Crystal & Space group & Method & Remark & Energy of mixing ΔE_mix (reference states: Cu₂InAlO₄ and Cu₂GaAlO₄, both in space group Pnnm) [meV/atom] \\
\hline
ordered CuIn₀.₂₅Ga₀.₂₅Al₀.₅O₂ & P2/m, monoclinic & r²SCAN & doubtful: it includes the strain energy of another functional's geometry & 18.80 \\